First-principles data

Q: What does WC give for the (110) surface of SnSSe (F-43m) (9.4 Å film)?
A: The ionization potential (IP) is 5.53 eV.

Task: estimate the PBEsol result for an orthorhombic NbW2(100) slab (Cmmm) (4.8 Å thick).
Answer: average DOS within approximately ±0.2 eV of the Fermi level 1.143 states/eV per atom